DFT results

We ran HISS on nitrogen on the oxygen site near the interface of a-HfO2 on a-SiO2 (z = 0.7 Å into a-HfO2 (z = 0 at interface 1), bonding neighbors: 1 Hf, 1 Si) (remark: one site in one model; not converged with the cell's size; the same calculation in HSE06 missed its lab check) and found that its disproportionation energy U_eff for 2 D^q → D^(q+1) + D^(q−1), q = +2 is 1.64 eV and its disproportionation energy U_eff for 2 D^q → D^(q+1) + D^(q−1), q = +1 is 0.61 eV.

When O on C's site near the interface of SiO2 on the polar faces of 4H-SiC (0.5 Å into the 4H-SiC from interface 1, the Si face, (0001), of 4H-SiC against SiO2, at a site bonded to 4 Si) is calculated with TASK (remark: one site in one model; its depth differs with its charge; the same calculation in HSE06 missed its lab check), the disproportionation energy U_eff for 2 D^q → D^(q+1) + D^(q−1), q = +1 is 0.59 eV.